Task: estimate the HSE06 ΔSCF on r²SCAN+rVV10 geometries result for an O atom (in Cl3HOTa; bonded to H and Ta; accepting an H bond from O) of the adsorbed product of the step O-TaCl4* + H2O → O-TaCl3(OH)* + HCl (earlier: TaCl5 binds at O-H and loses Cl as HCl) on (101) face of alpha-cristobalite SiO2 carrying 4.9 hydroxyls per square nanometre as single silanols (adsorption density 0.61 nm⁻²) (remark: its lab check passed, but had no case like this; the product may have lower forms).
Answer: O 1s BE (vs. E_vac of the adsorbate-free surface, one-point calibration to experiment) 538.26 eV and O 1s binding energy shift relative to the substrate peak 0.31 eV